First-principles data

| crystal | space group | case | functional | monolayer VBM Mg(s) fraction [%] | B s-projected share of the lowest unoccupied states of the isolated monolayer [%] | B p contribution to the monolayer conduction band minimum [%] | F s-projected share of the lowest unoccupied states of the isolated monolayer [%] | F p contribution to the monolayer conduction band minimum [%] | H s-projected share of the lowest unoccupied states of the isolated monolayer [%] |
|---|---|---|---|---|---|---|---|---|---|
| rhombohedral Mg2BH4F3 | R-3 | orbitals: B F H Mg | r²SCAN+rVV10 | 0.0 | 3 | 2 | 18 | 1 | 1 |